HSE predicts that Ca3MgB8O16 (P21) has a calculated least direct gap of 7.82 eV.
r²SCAN gives triclinic Bi₃Ir₈S₂Sb₅Se₆ (No. 1) a calculated least direct gap of 1.15 eV.
HSE gives rock-salt sodium fluoride (No. 225) a calculated least direct gap of 8.64 eV. In the lab, it shows a band gap of 11.5 eV (approximate).
HSE predicts that orthorhombic Au₆P₁₂Si₃Sn₇ (No. 35) has a calculated least direct gap of 0.59 eV.
HSE gives rhombohedral As₃Cd₃GeHg₃S₁₂Tl (No. 146) a calculated least direct gap of 2.87 eV.
HSE predicts that monoclinic AsBi₃Te₃ (No. 11) has a calculated least direct gap of 0.50 eV.
r²SCAN gives monoclinic Cs₃Cu₅O₄ (No. 12) a calculated least direct gap of 1.93 eV.
HSE predicts that monoclinic AsS₂Tl (No. 9) has a calculated least direct gap of 2.28 eV and a calculated band gap with spin-orbit coupling of 1.46 eV. As measured, AsS2Tl (lorandite, P21/c) has a band gap of 1.8 eV.
r²SCAN+U predicts that rhombohedral CuO₃Pr (No. 167) (remark: 4f levels left out) has a calculated least direct gap of 1.14 eV.
HSE predicts that rhombohedral Mg₃MoO₆ (No. 146) has a calculated least direct gap of 4.16 eV, a calculated band gap with spin-orbit coupling of 3.97 eV, a density of 4.21 g/cm³ and an energy above competing phases of 64 meV/atom.
HSE gives tetragonal ISbZn₂ (No. 122) a calculated least direct gap of 2.06 eV and a calculated band gap with spin-orbit coupling of 1.80 eV.
HSE06+D3 predicts that tetragonal As₆Ba₃Cd₅Mg (No. 119) has a calculated least direct gap of 0.39 eV, a calculated band gap with spin-orbit coupling of 0.35 eV, a density of 6.48 g/cm³ and an energy above competing phases of 41 meV/atom.